Computed values

compound; system; theory; remark; average interatomic distance in the bonds that stretch [angstrom]
α-cristobalite SiO2(101) slab bearing 4.9 single silanols (≡Si-OH) per square nanometer of surface; "band of the antisymmetric Si-O stretch of O bonded to two Si (mixed with the rock of CH3 bonded to N; one mode per cell) at the reacting site after the step O-SiMe3* + SiH(NMe2)3 → O-SiH(NMe2)2* + SiMe3(NMe2) (earlier: SiMe3(NMe2) binds at O-H and loses NMe2 as HNMe2), 1.6 nm² per periodic cell"; rev-vdW-DF2; the product may have lower forms; 1.635
a-HfO2 (6.7 OH/nm²); band of the O-H stretch of OH bonded to Hf and Mo (one mode per cell) at the reacting site after the step O-H* + MoO2Cl2 → O-MoO2Cl* + HCl, 1.2 nm² per periodic cell; rev-vdW-DF2; "one small patch, and a learned potential made the glass; the product may have lower forms"; 0.979
β-Si3N4(0001) with 6.0 NH2 and 6.0 NH per nm²; "band of the N-H stretch of hydrogen-bonded NH2 bonded to Hf and Si (the lower in wavenumber of 2 such; one mode per cell) at the reacting site before the step N-HfCl2(NH2)* + NH3 → N-HfCl(NH2)2* + HCl (earlier: HfCl4 binds at N-H and loses Cl as HCl, then NH3 replaces the grafted group's Cl with NH2, releasing HCl), 1.5 nm² cell"; DFT (PBEsol); -; 1.052
NH2/H-terminated Si(100)-(2×1) (one of each per dimer, all NH2 on the same side of the dimer row); band of the symmetric C-H stretch of CH3 bonded to N (3 modes per cell) at the reacting site after the step N-H* + Hf(NEtMe)4 → N-Hf(NEtMe)3* + HNEtMe, 1.2 nm² per periodic cell; DFT (PBEsol); the product may have lower forms; 1.113
a-InGaZnO4 (6.9 OH/nm²); band of the Sn-O stretch of OH bonded to Sn (one mode per cell) at the reacting site after the step O-SnMe3* + H2O → O-SnMe2(OH)* + CH4 (earlier: SnMe4 binds at O-H and loses Me as CH4), 1.2 nm² per periodic cell; rev-vdW-DF2; "one small patch, and a learned potential made the glass; the product may have lower forms"; 2.000